Simulation summary

sodium nitrite (NaNO$_{2}$) [Imm2, No. 44], [001] axis strained uniaxially by +0.8% by PBEsol -> largest O–ligand distance in the first coordination shell 1.267 Å, strain averaged over the two transverse directions -0.152 %
CrMnO4 [Cmmm], +2.4% uniaxial strain along [001] by PBE -> largest O–ligand distance in the first coordination shell 1.914 Å, strain averaged over the two transverse directions -0.724 %
HfGeO4 [Cmmm], +1.5% biaxial strain in the (001) plane by LDA -> largest O–ligand distance in the first coordination shell 2.105 Å, relative change in the (001) interplanar spacing -0.916 %
triclinic CaGe$_{2}$O$_{5}$ by PBE -> largest O–ligand distance in the first coordination shell 1.987 Å
zinc manganite (ZnMn$_{2}$O$_{4}$) [Imma, No. 74], under biaxial strain of -0.5% in the (001) plane by PBE -> largest O–ligand distance in the first coordination shell 2.211 Å
BaSrRu$_{2}$O$_{6}$ [Imm2, No. 44], at 20 GPa by PBEsol -> largest O–ligand distance in the first coordination shell 1.934 Å, (V − V$_{0}$)/V$_{0}$ -8.631 %
monoclinic hafnium oxide by PBE -> largest O–ligand distance in the first coordination shell 2.261 Å
orthorhombic barium orthosilicate, at 3 GPa by PBEsol -> largest O–ligand distance in the first coordination shell 1.649 Å, (V − V$_{0}$)/V$_{0}$ -3.486 %
MgCoGeO$_{4}$ [Imma, No. 74], under biaxial strain of +0.5% in the (010) plane by PBEsol -> largest O–ligand distance in the first coordination shell 2.090 Å, relative change in the (010) interplanar spacing -0.447 %
SrAl$_{6}$HfO$_{12}$ [C2, No. 5], under biaxial strain of +1.5% in the (001) plane by PBE -> largest O–ligand distance in the first coordination shell 1.858 Å, relative change in the (001) interplanar spacing -0.391 %
NbVO$_{4}$ [Cmmm, No. 65] by PBEsol (remark: not the ground state) -> largest O–ligand distance in the first coordination shell 2.007 Å
RbVCrO₆ [Imma], at p = 4 GPa by LDA -> largest O–ligand distance in the first coordination shell 1.816 Å, (V − V$_{0}$)/V$_{0}$ -2.719 %
HfNbTi$_{2}$O$_{8}$ [Pmmm, No. 47], under biaxial strain of +1% in the (001) plane by r2SCAN -> largest O–ligand distance in the first coordination shell 2.097 Å, relative change in the (001) interplanar spacing -0.470 %
titanium orthosilicate (TiSiO$_{4}$) [Cmmm, No. 65], under biaxial strain of -1.6% in the (010) plane by PBE -> largest O–ligand distance in the first coordination shell 2.022 Å, relative change in the (010) interplanar spacing 0.303 %
brookite TiO2 [Pbca], -1.6% biaxial strain in the (010) plane by PBEsol -> largest O–ligand distance in the first coordination shell 2.047 Å, relative change in the (010) interplanar spacing 1.819 %
thortveitite-type Mg2As2O7 [C2/m], +1.5% biaxial strain in the (010) plane by PBE -> largest O–ligand distance in the first coordination shell 1.742 Å, relative change in the (010) interplanar spacing -1.404 %